Calculated properties

A neutral Sn-on-Hf antisite in HfSnO4 [Cmmm] (24-atom cell, from the pure elements) was studied in TPSS (remark: doubtful: it includes the strain energy of another functional's geometry), where its ΔEf equals 5.67 eV. A neutral sulfur-on-selenium antisite (S_Se) (site 1 of 3) in a sheet of Sb4SSe5 (20-atom cell, from the pure elements) was studied in DFT-PBE (remark: doubtful: it includes the strain energy of another functional's geometry), where its ΔEf equals -0.06 eV. A neutral Si interstitial in Co2Ni3Si10 [C2/m] (45-atom cell, from the pure elements) was studied in PET-OMat-S (machine-learned potential), where its ΔEf equals 3.35 eV. A neutral Sc vacancy in Sc3InN4 [Pm-3m] (32-atom cell, from the pure elements) was studied in PET-OMat-S (machine-learned potential), where its ΔEf equals 8.56 eV. Within vdW-DF, a neutral vacant gallium site (Va_Ga) (site 1 of 4) in Ga4TeSe3 [P3m1] (32-atom cell, from the pure elements) (remark: doubtful: it includes the strain energy of another functional's geometry) is found to have a ΔEf of 2.26 eV. A neutral Sn vacancy in a sheet of SnBiSbTe4 (28-atom cell, from the pure elements) was studied in SevenNet-0 (machine-learned potential), where its ΔEf equals 0.66 eV. The neutral yttrium self-interstitial (Y_i) in YScTa2O8 [P2] (24-atom cell, from the pure elements) was studied in MACE-MPA-0 (machine-learned potential), where its ΔEf equals 2.90 eV. A neutral Zr-on-Ti antisite (5-fold site) in Pb3ZrTi2O9 [Pm] (30-atom cell, from the pure elements) was studied in PET-OMAD-S+D3(BJ) (machine-learned potential), where its ΔEf equals -0.59 eV.